We ran PBEsol+SOC on FeSn4 (space group P4/mcc) and found that its electronic DOS in a window of about ±0.4 eV centered on the Fermi energy is 0.552 states/eV per atom.

When TiTa5Ge3 (space group R3) ((0001) in-plane biaxial strain of +0.8%) is calculated with SG4, the electronic DOS in a window of about ±0.2 eV centered on the Fermi energy is 0.468 states/eV per atom.

When CsKZn2Bi2 (space group P-3m1) is calculated with DFT (PBEsol), the E_f is -0.26 eV per atom.

When MgTi3Fe4 (space group R-3m) is calculated with EAM (force field), the VRH shear modulus G is 49.18 GPa, the E_VRH is 131.9 GPa, the elastic constant C11 is 229.9 GPa, the elastic constant C12 is 105.0 GPa, the elastic constant C13 is 81.56 GPa and the elastic constant C33 is 252.8 GPa.

We ran PET-OMat-S (machine-learned potential) on Hf4Ni3Co (space group Pmmm) and found that its VRH shear modulus G is 36.56 GPa, its E_VRH is 101.3 GPa, its Voigt-Reuss-Hill Poisson ratio ν_VRH is 0.385, its longitudinal sound velocity vl (polycrystalline) is 3.973 km/s, its polycrystalline shear wave velocity is 1.718 km/s and its Debye temperature ΘD from the average sound velocity is 229.8 K.

When Ta8NiC4S8 (space group R-3m) (ε_biax = +1% in the (0001) plane, all other strains zero) is calculated with DFT (PBEsol), the magnetic moment is 0.04 μ_B/atom.

When Y2BiO2 (space group I4/mmm) (at 5 GPa) is calculated with DFT (PBEsol), the electronic DOS in a window of about ±0.2 eV centered on the Fermi energy is 0.117 states/eV per atom.

When Pb5Mg2Se2Te5 (space group R3m) ((0001) in-plane biaxial strain of +1.5%) is calculated with SevenNet-0 (machine-learned potential), the strain energy is 2.289 meV/atom and the direction-averaged in-plane stress σip (positive for tension) is 0.772 GPa.